Simulation summary

| Compound | Symmetry | System | Functional | Remark | Result |
|---|---|---|---|---|---|
| baddeleyite (ZrO<sub>2</sub>) | - | lanthanum incorporated on the zirconium sublattice complexed with gallium incorporated on the zirconium sublattice, charge -1, spin 1/2, about C1 symmetry, nucleus: O with 1 Ga at 1.93 Å, 1 O at 2.12 Å, 1 Zr at 2.13 Å and 1 La at 2.48 Å, 2.12 Å from the atom with the most spin | PBEsol on HSE06 geometries | this charge is never the stable one | isotropic ¹⁷O hyperfine coupling a -46.0 MHz; axial ¹⁷O hyperfine coupling b (A∥ = a + 2b) -67.0 MHz; net spin on the atom (in its Voronoi cell) 0.430 electrons |
| alpha-Al<sub>2</sub>O<sub>3</sub> | No. 167 | zirconium incorporated on the aluminum sublattice complexed with nitrogen incorporated on the oxygen sublattice, charge -1, spin 1/2, about C1 symmetry, nucleus: O with 3 Al at 1.79 to 1.99 Å and 1 Zr at 2.09 Å, 2.09 Å from the atom with the most spin | DFT-HSE06 | - | isotropic ¹⁷O hyperfine coupling a 0.73 MHz; axial ¹⁷O hyperfine coupling b (A∥ = a + 2b) -5.26 MHz; quadrupole coupling eQVzz/h of ¹⁷O -2.50 MHz; field-gradient asymmetry η 0.85; net spin on the atom (in its Voronoi cell) 0.064 electrons; net p spin on the atom (in its PAW sphere) 0.013 electrons |
| Hf1 O2 | No. 29 | silicon incorporated on the hafnium sublattice complexed with nitrogen incorporated on the oxygen sublattice, charge 0, spin 1/2, on the O site with 3 Hf at a mean 2.10 Å, about C1 symmetry, nucleus: O with 1 Si at 1.97 Å and 3 Hf at 2.14 to 2.30 Å, 2.64 Å from the atom with the most spin | PBEsol on HSE06 geometries | this charge is never the stable one; the electron may be partly the host's own | isotropic ¹⁷O hyperfine coupling a -6.95 MHz; axial ¹⁷O hyperfine coupling b (A∥ = a + 2b) -4.68 MHz; quadrupole coupling eQVzz/h of ¹⁷O -1.71 MHz; net spin on the atom (in its Voronoi cell) 0.028 electrons |